We ran r2SCAN meta-GGA on an O atom (bonded to 2 Ga and 1 Zn; to 2 Ga and 2 Zn without the defect; 2.85 Å from the defect) at interstitial H (charge -1; as a hydroxyl; nearest metals Zn at 2.3 Å, Zn at 2.4 Å, Ga at 2.6 Å, Zn at 2.8 Å and Ga at 3.1 Å) in amorphous In-Ga-Zn-O (In:Ga:Zn = 1:2:1) (remark: such values missed their lab check; a learned potential made the glass; metals trap two of the electrons, and in HSE06 such forms are almost never as stable as charge +1) and found that its C_Q(¹⁷O) is 5.32 MHz and its EFG asymmetry parameter η is 0.28.
When the reaction HCOOH* → COOH* + H* on Ru(0001) precovered with 2.9 PF3 per nm² (1.02 nm² cell) is calculated with harmonic transition-state theory on optB88-vdW//rev-vdW-DF2 (remark: the same calculation in rev-vdW-DF2 missed its lab check on clean surfaces' barriers), the log10(k<sub>f</sub>/s⁻¹) at 200 °C is 8.4, the log10(k<sub>f</sub>/s⁻¹) at 300 °C is 9.1, the log10(k<sub>f</sub>/s⁻¹) at 400 °C is 9.6 and the log10 of the backward rate constant in site⁻¹ s⁻¹ at 300 °C and unit coverages is 4.2.
We ran r2SCAN meta-GGA on a Ga atom (with a share of the trapped electrons; neighbours O at 1.90, 1.91 and 1.98 Å; nearest metal Ga at 2.70 Å; 3.89 Å from the defect) at interstitial H (charge -1; as a hydroxyl; nearest metals In at 2.6 Å, In at 2.6 Å, In at 2.7 Å, In at 2.7 Å and In at 3.1 Å) in In-Ga-O in the amorphous phase (In:Ga at. ratio 3:1) (remark: such values missed their lab check; a learned potential made the glass; metals trap two of the electrons, and in HSE06 such forms are almost never as stable as charge +1; includes a lasting rearrangement of the glass) and found that its nuclear quadrupole coupling constant C_Q of ⁷¹Ga is -20.5 MHz and its EFG asymmetry parameter η is 0.35.
When a free-standing 1.24 nm thick (010) film of TiSi2 in Fddd (with a the shortest axis and c the longest, 18 atomic layers, both faces Si-terminated and cut 0.72 Å above the next Ti layer, with 4.9 Cl atoms/nm² adsorbed in an ordered layer on the top face, 300 K, current along [100], by projection on atomic spheres) is calculated with r2SCAN meta-GGA, the proportion of the total ballistic conductance G<sub>bal</sub> in atomic plane 6 from the top (a plane of silicon) is 1.4 %, the proportion of the total ballistic conductance G<sub>bal</sub> in atomic plane 7 from the top (a plane of silicon) is 1.2 %, the proportion of the total ballistic conductance G<sub>bal</sub> in atomic plane 8 from the top (a plane of titanium) is 11.5 %, the proportion of the total ballistic conductance G<sub>bal</sub> in atomic plane 9 from the top (a plane of silicon) is 1.4 %, the proportion of the total ballistic conductance G<sub>bal</sub> in atomic plane 10 from the top (a plane of silicon) is 1.4 % and the proportion of the total ballistic conductance G<sub>bal</sub> in atomic plane 11 from the top (a plane of titanium) is 13.5 %.
When a complex of a titanium substitutional on silicon and a phosphorus substitutional on carbon in 4H-silicon carbide in P6<sub>3</sub>mc, No. 186 (4H stacking, q = +1, on lattice sites C (4 × Si, d = 1.89 Å) and Si (4 × C, d = 1.88–1.89 Å)) is calculated with r2SCAN meta-GGA (remark: such values missed their lab check), the initial-state contribution to the C 1s XPS binding-energy shift from the pristine crystal, averaged over 3 atoms 2.3 Å from the defect centre is 0.04 eV, the initial-state contribution to the Si 2p XPS binding-energy shift from the pristine crystal, averaged over 3 atoms 2.9 Å from the defect centre is 0.33 eV, the initial-state contribution to the C 1s XPS binding-energy shift from the pristine crystal, averaged over 4 atoms 3.4 Å from the defect centre is 0.36 eV, the C 1s E<sub>B</sub>(defective) − E<sub>B</sub>(pristine) in the initial-state picture for an atom 3.5 Å from the defect centre is 1.37 eV, the initial-state contribution to the Si 2p XPS binding-energy shift from the pristine crystal, averaged over 3 atoms 3.6 Å from the defect centre is 0.49 eV and the initial-state contribution to the C 1s XPS binding-energy shift from the pristine crystal, averaged over 2 atoms 4.3 Å from the defect centre is 0.42 eV.
When the reaction O-SiH2(SiH3)* + O3 → O-SiH(SiH3)(OOOH)* (oxidant's insertion; following O-H* + Si3H8 → O-SiH2(SiH3)* + SiH4; the grafted Si is bonded to one O of the surface) on hydroxylated (101) surface of α-cristobalite SiO<sub>2</sub>, 4.9 OH nm⁻², all single silanols (surface supercell of 1.63 nm²) is calculated with r2SCAN+rVV10 (remark: not checked against measurements; one determinant describes ozone poorly), the ΔE‡ (from the adsorbed state) is 0.22 eV, the transition-state energy relative to the separated reactants is -0.18 eV, the ΔE‡_rev is 3.56 eV and the overall energy barrier (largest rise from any state to a later one) is 0.22 eV.
When HCl* → Cl* + H* on Cl-precovered Ir(111) (7.8 Cl atoms/nm²) (A = 1.03 nm²) is calculated with r2SCAN+rVV10//rev-vdW-DF2 (remark: not checked against measurements; the search may have missed a lower arrangement of the layer), the energy of reaction with all species adsorbed separately is -0.04 eV.
We ran HISS on H interstitial in amorphous Sn-Zn-O (Sn:Zn = 1:1) (155-atom model no. 5) (remark: a learned potential made the glass; the activation energy is too high, to judge by measurements on In-Ga-Zn oxides) and found that its long-range E<sub>m</sub> from the lowest-energy site in the +1 charge state is 1.35 eV.
When aqueous [Ti(C7H4O3)(OH)4]²⁻ (octahedral, singlet, ligand bound by 1 carboxyl O and 1 phenolic O; ligand, in any protonation state: salicylate) is calculated with B3LYP-D4/C-PCM with no outer waters, the O–H distance for the bond involving the most positive hydrogen atom is 0.968 Å, the zero-point energy is 385.7 kJ/mol and the CN(Ti) is 6.
When the reaction Ba* + CO(g) → Ba(CO)* at a top Ba atom (originally bonded to 7 F) on BaF<sub>2</sub> surface with (111) orientation (cell area 1.48 nm²) is calculated with r2SCAN+rVV10 (remark: not checked against measurements), the energy change on ligand uptake is -0.19 eV.
When a complex of hydrogen at an interstitial site and a magnesium substitutional on zirconium in baddeleyite (zirconium dioxide) (charge 0, spin 1/2, about C1 symmetry, nucleus: Mg with 6 O at 2.05 to 2.35 Å and 1 H at 2.12 Å, part of the defect, 2.56 Å from the atom with the most spin) is calculated with HSE06 hybrid DFT (remark: this charge is never the stable one; the isotropic part lacks core polarization), the ²⁵Mg isotropic hyperfine coupling constant is 1.97 MHz and the anisotropic ²⁵Mg hyperfine coupling constant b (A∥ = a + 2b) is -0.25 MHz.
We ran r2SCAN meta-GGA on a Ga atom (bonded to 5 O; 3.62 Å from the defect) at an O vacancy holding two H (charge 0; as two H on metals; the missing O was bonded to 3 Ga; nearest metals Ga at 2.0 Å, Ga at 2.1 Å, Ga at 2.5 Å, Ga at 3.4 Å and In at 3.5 Å) in In-Ga-O in the amorphous phase (In:Ga at. ratio 1:5) (remark: such values missed their lab check; a learned potential made the glass) and found that its nuclear quadrupole coupling constant C_Q of ⁷¹Ga is 13.5 MHz and its EFG asymmetry parameter η is 0.39.
When Al<sub>3</sub>Sc (scandium trialuminide) in Pm-3m, No. 221 (L12 structure, uniaxial-strain loading normal to (111) (transverse strains zero)) is calculated with r2SCAN meta-GGA, the volume change at 1.2% tensile strain is 1.2 %, the volume change at 3% tensile strain is 3.0 %, the volume change at 6% tensile strain is 6.0 %, the volume change at 9% tensile strain is 9.0 %, the volume change at 12% tensile strain is 12.0 % and the volume change at 15% tensile strain is 15.0 %.
We ran DFT-LDA on GdScO<sub>3</sub> perovskite ((111) epitaxial film at a biaxial misfit strain of +2%, P21/c phase, pseudocubic axes chosen so that a ≤ b ≤ c) (remark: the same calculation in r2SCAN+rVV10 missed its lab check; r2SCAN+rVV10 missed a lab check of how strain shifts anatase's soft mode) and found that its frequency of the a-polarised soft phonon is 172 1/cm, its soft-mode frequency ω<sub>s</sub> in the b direction is 172 1/cm, its c-axis soft-mode frequency is 139 1/cm, its relative contribution of the soft mode to the lattice dielectric constant along a is 0.22, its b-axis soft-mode contribution normalized to the b-axis ionic dielectric constant is 0.22 and its relative contribution of the soft mode to the lattice dielectric constant along c is 0.54.
We ran r2SCAN+rVV10 on a polar Pca2_1 Hf<sub>0.5</sub>Zr<sub>0.5</sub>O<sub>2</sub>(001) slab between the (110) faces of two tungsten electrodes shorted together (single-domain ordered alloy 8 cation planes thick, atomically sharp interfaces, body-centered cubic tungsten strained to the film, top contact with yttrium replacing every outermost cation and 1/2 oxygen removed per replaced cation, polarization measured from cubic fluorite and directed toward that contact) (remark: not checked against measurements) and found that its change in electron barrier height at the top interface relative to the stoichiometric interface is -1.00 eV.
When a complex of antimony on a lattice site and platinum on a lattice site in diamond cubic silicon (energetically preferred configuration in each charge state) is calculated with DD-r2SCAN (remark: the spin is unsure), the E(+/0) - E<sub>VBM</sub> is 0.54 eV, the pressure coefficient of ε(+1/0) − E<sub>V</sub> is 3 meV/GPa and the d(E<sub>C</sub> − E<sub>T</sub>)/dp, +1/0 level is -20 meV/GPa.
When Al-doped polar orthorhombic HfO<sub>2</sub> (Pca2₁) with Al on 12.5% of cation sites and charge-compensating vacancies on 3.12% of O sites (film orientation (111), biaxial strain 0%, one Hf<sub>28</sub>Al<sub>4</sub>O<sub>62</sub> SQS, switching path: uniform, polar ↔ spacer layer swap) is calculated with r2SCAN+rVV10 (remark: a more distorted form of the stress-free polar phase is lower), the mean anion shift relative to the cation sublattice is 0.354 Å and the average effective charge carried by an anion during switching is -1.95 e.
When Be/Sn co-doped rocksalt GaN with 4.17% Be and 4.17% Sn on the cation sites (stress-free, Ga<sub>44</sub>Be<sub>2</sub>Sn<sub>2</sub>N<sub>48</sub> SQS supercell, one configuration) is calculated with HSE06 on r2SCAN+rVV10 geometries (remark: this method missed its lab check), the calculated E<sub>gap</sub> (counting any defect levels) is 1.94 eV.
When AlCl3 adsorbed on the mixed aluminum/rhodium-terminated (110) face of RhAl already covered with 11.9 fluorine atoms per square nanometer (slab area 1.01 × 10⁻¹⁴ cm² per cell) is calculated with RPBE//rev-vdW-DF2 (remark: the same calculation in rev-vdW-DF2 missed its lab check on clean surfaces; the surface itself rearranges; the layer rearranges into a lower form than its reference; an adsorbed state may be short-lived; it may split as it lands; may include a further rebuilding of the surface; it binds differently on the clean surface), the adsorption energy difference from the bare surface (positive if weaker) is 1.09 eV.
We ran HSE06 on r2SCAN geometries on an O atom (bonded to 3 In and 1 Zn; 3.53 Å from the defect) at an O vacancy holding two H (charge 0; as two H on metals; the missing O was bonded to 1 In, 1 Ga and 1 Zn; nearest metals Ga at 1.7 Å, Zn at 2.0 Å, In at 2.6 Å, Zn at 3.0 Å and In at 3.6 Å) in amorphous InGaZnO4 of low density (5.24 g/cm³) (remark: such values missed their lab check; a learned potential made the glass; includes a lasting rearrangement of the glass) and found that its C_Q(¹⁷O) is -2.46 MHz.
When a 4-atom Pt cluster on hydroxylated monoclinic HfO2(-111), with 2.3 terminal OH and 2.3 bridging OH per nm² (lowest form found, unreacted with the surface) is calculated with rev-vdW-DF2 (remark: the same calculation in r2SCAN+rVV10 missed its lab check), the cluster binding energy per atom vs. separated adatoms on the surface (positive = bound) is 0.39 eV, the reaction energy for cluster(N) → cluster(N−1) + isolated adatom, all adsorbed is 0.95 eV and the formation energy per atom relative to the bulk metal is 1.76 eV.
When a mercury substitutional on tin in cassiterite (tin dioxide) (μ<sub>tot</sub>(q = 0) = 2 μB, μ<sub>tot</sub>(q = -1) = 1 μB) is calculated with r2SCAN + one-dimensional multiphonon theory with HSE06 coupling (remark: other routes probably dominate; such values missed their lab check badly, and real capture can be far faster), the direct multiphonon hole capture cross-section at 300 K, charge state -1 is 1.2e-17 cm².
When a complex of lithium at an interstitial site and a boron substitutional on gallium in wurtzite gallium nitride in P6<sub>3</sub>mc, No. 186 (charge +1, Cs symmetry, local vibrational mode: the 9th highest of 9, in a phonon gap) is calculated with r2SCAN meta-GGA (remark: its lab check passed, but had no case like this), the isotope shift Δω of the harmonic mode frequency for the ⁶Li defect relative to the ⁷Li defect is 2.9 1/cm and the change in harmonic wavenumber when the defect's boron-11 atom is replaced by boron-10 is 2.6 1/cm.
When the Te PKA in Sb<sub>2</sub>Te<sub>3</sub> (antimony(III) telluride) (tetradymite structure, recoiling atom with 3 Sb bonds, 140-atom supercell, 0 K, at the r2SCAN+rVV10 lattice, PKA moving along [0.09 0.91 -1 0.08], 16° from the nearest bond, trajectory line 0.8 Å from the Sb atom 2.9 Å ahead, single trajectory, PKA energy 17.2 eV) is calculated with r2SCAN meta-GGA (remark: not checked against measurements), the stored defect energy after relaxation is 1.11 eV.